Q: What does r²SCAN give for Ti2TaRh5 (Pbam)?
A: The field gradient Vzz (Ti) is -1.10 ×10²¹ V/m², the field gradient's asymmetry (Ti) is 0.66, the quadrupole coupling size (Ti) is 6.55 MHz, the highest NQR line (Ti) is 1.34 MHz, the field gradient Vzz (Ta) is 11.9 ×10²¹ V/m² and the field gradient's asymmetry (Ta) is 0.21.

Task: estimate the r2SCAN+rVV10 result for Cd3BeSe4 (P-43m).
Answer: field gradient Vzz (Cd) 6.80 ×10²¹ V/m², field gradient's asymmetry (Cd) 0.00, field gradient Vzz (Be) 0.00 ×10²¹ V/m², field gradient Vzz (Se) 3.78 ×10²¹ V/m² and field gradient's asymmetry (Se) 0.00